First-principles data

r2SCAN run on Y-Zr-Re compound YZrRe4 in No. 186 finished: B0 = 239 GPa
r2SCAN+rVV10 run on CdSn4Se5 (cadmium tin selenide) in No. 156 finished: B0 = 43 GPa
r2SCAN run on ZnH(OH) in No. 198 finished: B0 = 47 GPa
r2SCAN run on Nb2Ru5SiB2 in P4/mbm finished: B0 = 296 GPa